PdPt$_{2}$RhSc$_{4}$ (R$\bar{3}$m), Vac$_{Sc}^{0}$ center (next to 3 Pd, 4 Pt and 1 Rh), 32-atom cell, from the pure elements by MACE-MPA-0 (machine-learned potential) → formation enthalpy 2.6 eV
HfNb6Mo2, (001) film, about 9 Å thick (on the ordered crystal's own axes), with Ti for the outermost Nb by DFT (PBEsol) → work function φ 3.5 eV